Simulation summary

Task: estimate the r2SCAN+rVV10 on rescaled rev-vdW-DF2 geometries result for a single palladium atom substituted into the molybdenum lattice 4.4 Å beneath the (110) face (remark: the same calculation in rev-vdW-DF2 missed its lab check on pure metals).
Answer: E_f(Pd_Mo) with respect to solid Pd and Mo 0.94 eV

Q: What does HISS give for Al on Ga's site with added F near the interface of amorphous SiO2 on amorphous InGaZnO4 (model 2) (6.4 Å into the amorphous InGaZnO4 from interface 1) (remark: one site in one model; includes a wider rearrangement of the stack; its depth differs with its charge; not checked against measurements)?
A: The ΔE of the passivation reaction with F₂ molecules as reference, EF = midgap of a-InGaZnO₄ (ΔE < 0 exothermic) is -1.76 eV and the passivation energy relative to HF less 1/2 H₂, EF at midgap of amorphous InGaZnO₄ (negative if exothermic) is 1.28 eV.

Q: What does r2SCAN meta-GGA give for a Zn atom (bonded to 4 O; 3.13 Å from the defect) at interstitial H (charge -1; as a hydroxyl; nearest metals Ga at 2.4 Å, In at 2.6 Å, Ga at 2.6 Å, In at 3.0 Å and Zn at 3.1 Å) in In-Ga-Zn oxide (amorphous, 2:3:1 metal atomic ratio) (remark: not checked against measurements; a learned potential made the glass; metals trap two of the electrons, and in HSE06 such forms are almost never as stable as charge +1; without the cell's charged background, about 0.2 eV higher per unit of positive charge; with the core hole its sign may differ)?
A: The initial-state ΔBE(Zn 1s) vs. the Zn mean in the defect-free film is -0.29 eV and the initial-state Zn 1s core-level shift (CLS) from the same atom's binding energy in the pristine structure is -0.13 eV.

Q: What does PBE0-D3(BJ)//ωB97X-D3(BJ) give for the reaction CHCl₂I(g) → CCl₂I(g) + H(g) (remark: not checked against measurements)?
A: The 0 K bond dissociation energy is 3.71 eV.

Q: What does scalar-relativistic r2SCAN give for a free pair of neutral zinc and tellurium atoms (lowest-energy spin-unrestricted solution found)?
A: The net number of unpaired electrons at 1.5 Å is 0.00, the net number of unpaired electrons at 1.6 Å is 0.00, the net number of unpaired electrons at 1.8 Å is 0.00, the net number of unpaired electrons at 2 Å is 0.00, the net number of unpaired electrons at 2.2 Å is 0.00 and the net number of unpaired electrons at 2.4 Å is 0.00.

Task: estimate the HSE06 hybrid DFT result for L12 LaSn3 [Pm-3m] (r2SCAN structure).
Answer: areal ballistic conductance for transport normal to the (001) plane 0.785 ×10¹⁵ S/m², areal ballistic conductance for transport normal to the (110) plane 0.765 ×10¹⁵ S/m² and areal ballistic conductance for transport normal to the (111) plane 0.761 ×10¹⁵ S/m²

Q: What does transition-state theory on optB88-vdW//r2SCAN+rVV10 give for the reaction [C5H14NSi]* + Ta(NtBu)(NMe2)3 → NMe2* + [C5H14NSi]Ta(NtBu)(NMe2)2* (Ta(NtBu)(NMe2)3 = (tert-butylimido)tris(dimethylamido)tantalum) at a full inhibitor layer of (dimethylamino)trimethylsilane (bound by SiMe3(NMe2) → SiC5H14N* + ½ H2; 1.9 per nm²) on bare Ru(0001) slab (10 Pa gas pressure, 1.57 nm² cell) (remark: not checked against measurements; from a constrained structure, not a true saddle; the final products' energy is unknown; with estimated vibrations)?
A: The log10 of the net rate per site in s⁻¹ at 150 °C, ignoring competing reactions is -30.7, the log10 of the net rate per site in s⁻¹ at 250 °C, ignoring competing reactions is -26.1 and the log10 of the net rate per site in s⁻¹ at 350 °C, ignoring competing reactions is -23.0.

Q: What does DFT (PBEsol) give for the band of the symmetric C-H stretch of CH3 bonded to Si (3 modes per cell) at the reacting site after the step N-H* + SiMe3(NMe2) → N-SiMe3* + HNMe2 on (NH₂ + H)/Si(100)-(2×1) with one pair on every dimer and all pairs oriented alike along the row (cell area 1.2 nm²) (remark: not checked against measurements; the product may have lower forms; rough, from few k-points)?
A: The sum of the two in-plane components of the infrared intensity per cell is 13 km/mol.

Q: What does r2SCAN ΔSCF on r2SCAN+rVV10 geometries give for a C atom (in C3H10NSi; bonded to 3 H and Si; one of 3 alike) of reacted SiMe3(NHSiMe3) (split into C3H9Si (on O) and C3H10NSi (on Zr)) on bare m-ZrO₂(1̄11) surface (areal coverage of 0.75 per square nanometer) (remark: its lab check passed, but had no case like this; other products may be lower)?
A: The C 1s core ionization energy (relative to the vacuum level of the surface with no adsorbate, calibrated using one experimental peak) is 289.11 eV.

Q: What does LDA on r2SCAN geometries give for slip by 1/3[-12-10] on (10-10) in SiC [P63mc] (between atomic planes 1.78 Å apart) (remark: not checked against measurements)?
A: The γus (normal relaxation only) is 3970 mJ/m².

Task: estimate the HSE06 on r2SCAN geometries result for a Zn atom (bonded to 4 O; 3.49 Å from the defect) at an O vacancy holding one H (charge -1; as H on metal; the missing O was bonded to 1 In, 1 Ga and 2 Zn; nearest metals Zn at 1.4 Å, Ga at 1.6 Å, Zn at 2.3 Å, In at 2.4 Å and Ga at 3.4 Å) in In-Ga-Zn oxide (amorphous, 1:3:2 metal atomic ratio) (remark: such values missed their lab check; a learned potential made the glass; it may ionize in a larger cell; metals trap two of the electrons, and in HSE06 such forms are almost never as stable as charge +1).
Answer: ⁶⁷Zn quadrupole coupling constant (C_Q) 20.0 MHz

Q: What does PBE0-D3(BJ) give for the gas-phase reaction Zr(NHEt)(NMe2)3 → Zr(NH2)(NMe2)3 + C2H4?
A: The imaginary frequency of the transition state (absolute value) is 1094 cm-1, the breaking C-H bond length in the transition state is 1.698 Å, the breaking N-C bond length in the transition state is 1.539 Å and the transition-state N-H bond length (bond being formed) is 1.157 Å.

Q: What does ωB97M-V//ωB97X-D3(BJ) give for the gas-phase dissociation NEt2⁻ → NEt⁻ + C2H5 (parent molecule: diethylaminyl radical) (remark: not checked against measurements)?
A: The E_diss at 0 K is 3.58 eV.

Task: estimate the r2SCAN+rVV10//rev-vdW-DF2 result for the reaction TiCpNCl2* → TiCpCl2* + N* on N/Ti-terminated TiN(100) (remark: this method puts whole depositions too far uphill).
Answer: reaction energy at infinite separation of the adsorbed species 1.67 eV

Task: estimate the PBEsol on r2SCAN geometries result for Pd impurity in copper dialuminide [I4/mcm] (chemical potentials bounded by the elemental phases or spontaneous vacancy formation, competing compounds not considered) (remark: the same calculation in r2SCAN missed its lab check).
Answer: equilibrium activation energy Q for diffusion via Al vacancies in the Cu-rich limit, measured from its lowest-energy site 2.30 eV and Q (V_Al mechanism, equilibrium, Al-rich, from the most stable site) 3.34 eV

Task: estimate the optB88-vdW//rev-vdW-DF2 result for surface-bound NH₂ on the (111) facet of platinum (surface cell area 1.29 nm²).
Answer: ΔEf per adsorbate at 11.7 nm^-2 vs. NH₃(g) and H₂(g), mean 0.40 eV

Q: What does r2SCAN meta-GGA give for an N dangling bond (backed by two Si) near the interface of Si4O5N2 on Si(001) (4.6 Å into the amorphous Si4O5N2 from interface 2, total charge 0, reaction: N-H → bare N + H on a nearby anion) (remark: one path at one site in one model; only H's modes are counted; not checked against measurements)?
A: The zero-point energy correction to the forward activation energy, with hydrogen is -0.118 eV, the ZPE correction to the forward barrier (D) is -0.084 eV, the ΔZPE‡_rev (H) is -0.133 eV, the change in reverse barrier height due to zero-point energy, D case is -0.094 eV, the zero-point vibrational energy (ZPVE) correction to the energy of reaction, with H is 0.015 eV and the ZPE correction to the reaction energy (D) is 0.010 eV.

Q: What does PBEsol on r2SCAN geometries give for Hf occupying the Ru site at the (110) glide plane, sheared to the top of the [001] slip barrier, in ruthenium aluminide [Pm3̄m] (remark: not checked against measurements; the reference site may not be converged; the straight path's top, though a path that relaxes sideways is lower)?
A: The ΔE_seg (site adjacent to the fault plane, nearest position, negative = segregation favored) is -0.502 eV.

Task: estimate the HSE06 (partly with r2SCAN force constants) + T-matrix and Boltzmann transport result for the N vacancy in w-aluminum nitride (charge state +1, free-carrier scattering neglected, directionally averaged) (remark: the same calculation in r2SCAN missed its lab check on dopants that give free carriers; the defect's scattering is probably a little low; a lower structure may have been missed; this charge state may not be the stable one).
Answer: critical defect concentration for a 10% drop in κL at 300 K 7.9e+18 cm^-3 and critical defect concentration for a 50% drop in κL at 300 K 1.3e+20 cm^-3

Task: estimate the LDA on r2SCAN geometries result for the coherent twin boundary on (111) in GaP [F-43m] (a rotation twin, under 3% compressive strain along the plane's normal, counting the work against that constant stress) (remark: not checked against measurements).
Answer: fault energy per unit area 27.0 mJ/m²

Q: What does DFT (PBEsol) give for TaOsTe4 [Pmn21] (r2SCAN structure, axes a < b < c) (remark: without dispersion, so weakly bound layers or chains may lie too far apart)?
A: The average Fermi velocity is 2.84 ×10⁵ m/s.

Task: estimate the r2SCAN meta-GGA result for V on Au's site at the intrinsic stacking fault on (111) in Au [Fm-3m] (remark: an electronic state is unsure).
Answer: magnetic moment of V at the site nearest the fault plane 2.52 μ_B and m_V away from the fault (bulk-like site) 2.53 μ_B

Q: What does HSE06-D3(BJ)//r2SCAN+rVV10 give for the reaction Mo(MeCp)(CO)2(NO) → Mo(MeCp)(CO)(NO)* + CO (Mo(MeCp)(CO)2(NO) = dicarbonyl(methylcyclopentadienyl)(nitrosyl)molybdenum) at a full inhibitor layer of (dimethylamino)trimethylsilane (bound by SiMe3(NMe2) + H* → SiC3H9* + C2H7N; 2.7 per nm²) on a-Al₂O₃ with a surface OH coverage of 7.2 per nm² (1.11 nm² supercell) (remark: not checked against measurements; an unconfirmed saddle; one patch of a glass that a learned potential made; the slab has a lower form)?
A: The transition-state energy relative to the separated reactants is 1.93 eV, the activation barrier from the adsorbed state is 2.74 eV and the shift of the transition-state energy by the inhibitor, inhibited less uninhibited surface, each at its best site is 1.81 eV.

Task: estimate the ωB97M-V/SMD//B3LYP-D4 result for Si-O bond cleavage in SiH₃-OH by HF₂⁻ in aqueous solution (1 M etchant, 3 more waters treated explicitly, associative channel) (remark: this method missed its lab check).
Answer: Gibbs energy change ΔG for forming the prereaction complex from the separated reactants at 25 °C 16.9 kJ mol⁻¹, free energy of activation from the separated reactants to the first transition state at 25 °C (Si–F bond formation with 2 hydrogen transfers) 57.3 kJ mol⁻¹, Gibbs free energy of the first intermediate (adduct) relative to the separated reactants at 25 °C 27.7 kJ mol⁻¹, relative Gibbs energy of TS2 (2 H transfers, 25 °C, separated reactants = 0) 36.1 kJ mol⁻¹, Gibbs free energy of the second intermediate (adduct) relative to the separated reactants at 25 °C 12.3 kJ mol⁻¹ and Gibbs free energy of the product complex relative to the separated reactants at 25 °C -11.8 kJ mol⁻¹